Computed values

DFT-PBE gives t-HfO2 (+2% (001) biaxial strain, out-of-plane dimension fixed) a mean distance to the nearest neighbour of 2.092 Å, a shortest distance from O to its first shell of neighbours of 2.092 Å and a longest distance from O to its first shell of neighbours of 2.092 Å.
DFT-PBEsol predicts that Re2YSiC (Cmcm) (+4.5% [001]/[010] shear strain) has a mean distance to the nearest neighbour of 2.188 Å, a shortest distance from Re to its first shell of neighbours of 1.905 Å and a longest distance from Re to its first shell of neighbours of 1.979 Å.
DFT-PBEsol gives BePd (Pm-3m) (on the lattice of BeCo) a mean distance to the nearest neighbour of 2.231 Å and a mean distance from the Pd site to its 8 nearest neighbours of 2.231 Å.
DFT-PBE predicts that Cu2CsBr3 (Cmcm) (-3.6% (001) biaxial strain, out-of-plane dimension fixed) has a mean distance to the nearest neighbour of 2.647 Å, a shortest distance from Cs to its first shell of neighbours of 3.595 Å and a longest distance from Cs to its first shell of neighbours of 3.764 Å.
r²SCAN+D3(BJ) predicts that ZrS3 (P2_1/m) (same cell size and shape as ZrSe3) has a mean distance to the nearest neighbour of 2.340 Å and a mean distance from the S site to its first shell of neighbours of 2.507 Å.
DFT-PBEsol predicts that Al2Sc3N5 (I4/mmm) (+1.12% [110]/[001] shear strain) has a mean distance to the nearest neighbour of 2.112 Å, a shortest distance from N to its first shell of neighbours of 2.087 Å and a longest distance from N to its first shell of neighbours of 2.314 Å.
DFT-PBEsol predicts that an ultrathin sheet of WSSe (+0.75% in-plane biaxial strain) has a mean distance to the nearest neighbour of 2.448 Å, a height between the outermost atoms of 3.225 Å, a shortest distance from W to its first shell of neighbours of 2.410 Å and a longest distance from W to its first shell of neighbours of 2.523 Å.
DFT-PBEsol predicts that Ru2Ga (P63/mmc) (on the lattice of Ni2Ga) has a mean distance to the nearest neighbour of 2.366 Å and a mean distance from the Ru site to its first shell of neighbours of 2.562 Å.